First-principles data

tetragonal CoNiSi2 (P4/mmm), -3.6% biaxial strain in the (100) plane by GFN1-xTB (tight binding) => atomic volume 11.8 Å3/atom
Zr4CoCu (I422), on the lattice of Zr4CoAu by GGA-PBEsol => density of states within about 0.2 eV of the Fermi energy 1.228 states/eV per atom
trigonal CaPb2PSb (P3m1), on the lattice of CaCd2PSb by PET-MAD-S 1.6 (machine-learned potential) => C11 79.30 GPa, C12 65.66 GPa, C13 96.84 GPa, C33 65.55 GPa, C44 19.76 GPa
trigonal NbSiCSn (P3m1) by GGA-PBE => atomic volume 18.6 Å3/atom
rhombohedral SnGeSe2 (R-3m), +2.4% biaxial strain in the (0001) plane by GGA-PBE => unit-cell edge length a 4.239 angstrom, c lattice constant 19.92 angstrom, ρ 5.614 g/cm3, average nearest-neighbor distance 2.927 angstrom, distance from tin to the closest atom in its first coordination shell 3.022 angstrom, d_max from Sn to its first coordination shell 3.022 angstrom
TaAsCl (P-3m1) by LDA (remark: doubtful: it includes the strain energy of another functional's geometry) => ΔEf -0.58 eV/atom
rhombohedral LaSc2RuO6 (R3) by HSE06+D3(BJ)-ATM => largest local magnetic moment (spin contribution) 0.653 Bohr magnetons
orthorhombic MgTeO4 (Cmcm) by MACE-MPA-0 (machine-learned potential) => Voigt–Reuss–Hill shear modulus 33.93 GPa, E_Hill 83.88 GPa, Poisson's ratio (Hill) 0.236, polycrystalline longitudinal sound velocity 4.755 km s⁻¹, polycrystalline shear wave velocity 2.795 km s⁻¹, Debye temperature from elastic constants 384.9 K